DFT results

Task: estimate the harmonic transition-state theory on optB88-vdW//rev-vdW-DF2 result for the reaction CH2CCHC* → CHCCHC* + H* on Rh(100) (remark: the same calculation in rev-vdW-DF2 missed its lab check on barriers).
Answer: log10 of the forward rate constant in s⁻¹ (200 °C) 10.7, log10 of the forward rate constant in s⁻¹ (300 °C) 11.1, log10 of the forward rate constant in s⁻¹ (400 °C) 11.4 and log10 of the backward rate constant in s⁻¹ (300 °C, per site at unit coverages) 7.0

Q: What does harmonic transition-state theory on rev-vdW-DF2 give for the dissociation of adsorbed HCOOH into adsorbed CHOH and O on Ru(10-15) at an EtCp precoverage of 1.8 nm⁻² (cell cross-section 1.69 nm^2) (remark: this method missed its lab check on clean surfaces' barriers; an adsorbed state may be short-lived)?
A: The log10 of the forward rate constant in s⁻¹ (200 °C) is 4.3, the log10 of the forward rate constant in s⁻¹ (300 °C) is 5.8 and the log10 of the forward rate constant in s⁻¹ (400 °C) is 6.8.

Q: What does harmonic transition-state theory on RPBE//rev-vdW-DF2 give for the reaction C2H4* + O* → CH2CH* + OH* on Ir(100)?
A: The log10 of the forward rate constant in s⁻¹ (200 °C, per site at unit coverages) is 2.2, the log10 of the forward rate constant in s⁻¹ (300 °C, per site at unit coverages) is 4.0, the log10 of the forward rate constant in s⁻¹ (400 °C, per site at unit coverages) is 5.2 and the log10 of the backward rate constant in s⁻¹ (300 °C, per site at unit coverages) is 1.3.

Task: estimate the harmonic transition-state theory on optB88-vdW//rev-vdW-DF2 result for the elementary step N₂H₄* → NH₂NH* + H* on N(CH₃)₂-covered Mo(110) with 2.7 preadsorbed N(CH₃)₂ per nm² (cell cross-section 1.12 nm^2) (remark: the same calculation in rev-vdW-DF2 missed its lab check on clean surfaces' barriers).
Answer: log10 of the forward rate constant in s⁻¹ (200 °C) 9.2, log10 of the forward rate constant in s⁻¹ (300 °C) 9.8, log10 of the forward rate constant in s⁻¹ (400 °C) 10.3 and log10 of the backward rate constant in s⁻¹ (300 °C, per site at unit coverages) -3.4